Computed values

Calculations on Mg2Sc2CoPd7Ga4 [Imma] (far pair) with r²SCAN yield a near-Fermi-level density of states (DOS, window half-width ≈ 0.4 eV) of 0.425 states/eV per atom, a spin polarization P close to the Fermi level of -4.84 %, a total spin moment per cell of 3.634 Bohr magnetons and a largest local spin magnetic moment μ_spin of 1.697 Bohr magnetons.
Calculations on CN₂Ta₂W [P1, #1] with r²SCAN yield a near-Fermi-level density of states (DOS, window half-width ≈ 0.4 eV) of 0.140 states/eV per atom.
Calculations on a neutral Au vacancy (site 3 of 3) in Ca2MgAu4Ga3 [P-4m2] (30-atom cell) with GGA-PBEsol yield a near-Fermi-level density of states (DOS, window half-width ≈ 0.4 eV) of 0.446 states/eV per atom.
Calculations on AuInLaSr [F-43m, #216] with r2SCAN+SOC yield a near-Fermi-level density of states (DOS, window half-width ≈ 0.4 eV) of 0.633 states/eV per atom.
With GGA-PBEsol, we obtain for a neutral Hf vacancy (10-fold site) in Hf3P [Cmcm] (24-atom cell) a near-Fermi-level density of states (DOS, window half-width ≈ 0.4 eV) of 0.778 states/eV per atom.
With r²SCAN, we obtain for Au substituting for Ni in hcp Ni [P63/mmc] (1 in 36) a near-Fermi-level density of states (DOS, window half-width ≈ 0.4 eV) of 1.369 states/eV per atom, a spin polarization P close to the Fermi level of -77.39 % and a largest local spin magnetic moment μ_spin of 0.757 Bohr magnetons.
With r2SCAN+D3(BJ)-ATM, we obtain for a v_Mo[0] center in MoSiV₂ [P4₂/mmc, #131] (32-atom simulation cell) (remark: doubtful: the average over energy may be far from the value at the Fermi level itself, and can even change the other way) a near-Fermi-level density of states (DOS, window half-width ≈ 0.4 eV) of 0.737 states/eV per atom.
Calculations on a C_B center in CrB-type BMn (C doping level: 25%) with r²SCAN yield a near-Fermi-level density of states (DOS, window half-width ≈ 0.4 eV) of 0.392 states/eV per atom, a spin polarization P close to the Fermi level of 4.88 %, a total spin moment per cell of 8.133 Bohr magnetons and a largest local spin magnetic moment μ_spin of 2.185 Bohr magnetons.
Calculations on a Si_Ga center in GaHf₄Zn [P4/mcc, #124] (1 of 4 replaced) with GGA-PBEsol yield a near-Fermi-level density of states (DOS, window half-width ≈ 0.4 eV) of 1.001 states/eV per atom.
With optB88-vdW, we obtain for a Ta_Zr center in AlPdZr₂ [P4/mmm, #123] (1 of 16 replaced) a near-Fermi-level density of states (DOS, window half-width ≈ 0.4 eV) of 0.746 states/eV per atom.
Calculations on Ag₂Al₉FeTi₄ [Cmmm, #65] (middle impurity pair) with HSE yield a near-Fermi-level density of states (DOS, window half-width ≈ 0.4 eV) of 0.333 states/eV per atom, a spin polarization P close to the Fermi level of 6.41 %, a total spin moment per cell of 3.635 Bohr magnetons and a largest local spin magnetic moment μ_spin of 2.948 Bohr magnetons.
With WC, we obtain for Mn substituting for Cr in CrTaC2 [R-3m] (25% Mn) a near-Fermi-level density of states (DOS, window half-width ≈ 0.4 eV) of 0.511 states/eV per atom, a spin polarization P close to the Fermi level of 21.12 %, a total spin moment per cell of 6.613 Bohr magnetons and a largest local spin magnetic moment μ_spin of 1.958 Bohr magnetons.
With LDA+SOC, we obtain for hexagonal B₂Nb a near-Fermi-level density of states (DOS, window half-width ≈ 0.4 eV) of 0.331 states/eV per atom.
Calculations on a C_N[0] center in C₂N₂Nb₃Ti [I4/mmm, #139] (32-atom simulation cell) with OFR2 yield a near-Fermi-level density of states (DOS, window half-width ≈ 0.4 eV) of 0.401 states/eV per atom.
Calculations on HfTa2TiO8 [Cm] with GGA-PBEsol yield a near-Fermi-level density of states (DOS, window half-width ≈ 0.4 eV) of 0.275 states/eV per atom.
With r2SCAN+rVV10, we obtain for an O_S center (site 2 of 5) in Hf₄S₅Se₂Te [Cm, #8] (1 of 20 replaced) (remark: doubtful: the average over energy may be far from the value at the Fermi level itself, and can even change the other way) a near-Fermi-level density of states (DOS, window half-width ≈ 0.4 eV) of 0.129 states/eV per atom.